r²SCAN predicts that GaAs (F-43m) at 6.25% Al occupancy of the Ga site (1.4×10²¹ Al atoms per cm³) (regularly spaced neutral dopants, constrained to the pristine r2SCAN cell) (remark: not checked against measurements) has a calculated change in the band gap from the dopants' lattice strain alone of -0.003 eV.
r²SCAN gives crystalline silicon (Fd-3m) with 9.2×10²⁰ cm⁻³ of indium impurities occupying 1.85% of the lattice sites (regularly spaced neutral dopants, constrained to the pristine r2SCAN cell) (remark: not checked against measurements) a calculated change in the band gap from the dopants' lattice strain alone of 0.019 eV.
r²SCAN gives crystalline germanium (Fd-3m) with 8.1×10²⁰ cm⁻³ of antimony impurities occupying 1.85% of the lattice sites (regularly spaced neutral dopants, constrained to the pristine r2SCAN cell) (remark: not checked against measurements; rough, as the carriers share unlike valleys) a calculated change in the band gap from the dopants' lattice strain alone of -0.049 eV.